DFT results

When a Zn atom (bonded to 4 O at 1.93 to 2.00 Å) in amorphous InGaZnO4 (cooled at 270 K/ps) (defect-free, quenched sample 4) is calculated with r2SCAN (remark: such values missed their lab check; a learned potential made the glass), the quadrupole coupling C_Q of ⁶⁷Zn is 32.2 MHz and the field-gradient asymmetry η is 0.20.